Computed values

## LaAu₄AgGa₂ (#166), neutral lanthanum self-interstitial (Laᵢ), supercell of 32 atoms
r²SCAN+D3(BJ) results
density of states within about 0.4 eV of the Fermi level: 0.382 states/eV per atom

## Al₅InSb₆ (#157)
DFT-PBEsol results
theoretical band gap: 0.8 eV

## Sc₄Ga₂CN (#164), neutral nitrogen on the scandium site (N_{Sc}) (next to 3 C), 32-atom host supercell, chemical potentials taken from the elemental phases
optB88-vdW results
remark: doubtful: it includes the strain energy of another functional's geometry
formation energy: 5.7 eV

## KAgOsCl6 (P312)
DFT-PBEsol results
theoretical widest gap near the Fermi level: 1.805 eV
theoretical gap between filled and empty levels: 0.089 eV

## CoIn₄ (#166), gallium replacing indium (Ga_{In}) (12-fold site), substituted fraction x = 1/28
SG4 results
density of states within about 0.4 eV of the Fermi level: 0.475 states/eV per atom

## MnP-type tungsten phosphide, (110) face, t_film = 8.4 Å
PET-OMat-S (machine-learned potential) results
surface energy: 2.1 J/m²

## Sr₃Nb₂O₈ (#166)
DFT-r2SCAN results
hole mass (harmonic mean over directions): 2.236 m_e
median energy of the optical transitions: 8.894 eV

## Fe₇Ir (#139)
DFT-PBEsol results
lowest optical phonon at the zone centre (negative if imaginary): 153.4 cm⁻¹

## Ag₄Al₃ (#166), (112̄0) face, t_film = 4.3 Å
DFT-r2SCAN results
work function: 4.3 eV

## Y8Sb3Te4S (R-3m), W substituting for Sb, 1 in 6
OFR2 results
remark: doubtful: it includes the strain energy of another functional's geometry
substitution energy: 5.4 eV

## Ca₂PdAl₃ (#194), (101̄0) face, t_film = 14.5 Å
r²SCAN+SOC results
remark: doubtful
density of states within about 0.2 eV of the Fermi level: 0.366 states/eV per atom

## FeNi₆Ge (#123), platinum replacing iron (Pt_{Fe}), substituted fraction x = 1/4
r²SCAN+rVV10 results
density of states within about 0.4 eV of the Fermi level: 0.714 states/eV per atom
spin polarisation near the Fermi level: -48.94 %
net spin moment of the cell: 22.12 μB
largest spin moment on one atom: 3.263 μB

## dizirconium carbide (#12), chlorine replacing carbon (Cl_{C}), substituted fraction x = 1/12
DFT-HSE06 results
remark: doubtful: it includes the strain energy of another functional's geometry
substitution energy: 1.4 eV

## D022 vanadium trialuminide
DFT-r2SCAN results
volume: 14 Å³ per atom

## Co₄NiCu (#156), (112̄0) face, t_film = 4.9 Å
SOGGA results
remark: doubtful: it includes the strain energy of another functional's geometry
surface energy: 2.9 J/m²

## Te₃As₄ (#12)
rev-vdW-DF2 results
volume: 26 Å³ per atom